tetragonal Ti5Se4 (I4/m), (110) slab; PET-MAD; MLIP molecular adsorption energy of H2 (MLIP-relaxed structures) -0.12 eV